formula & system & theory & remark & nuclear quadrupole coupling constant C_Q of ¹⁷O [MHz] \\
\hline
amorphous In-Zn oxide (In:Zn = 1:2) & O atom (bonded to 1 In and 3 Zn; 2.90 Å from the defect) at interstitial H (charge +1; as a hydroxyl; nearest metals Zn at 2.5 Å, Zn at 2.6 Å, Zn at 2.6 Å, Zn at 2.7 Å and Zn at 2.9 Å) & HSE06 on r2SCAN geometries & such values missed their lab check; a learned potential made the glass & -2.33 \\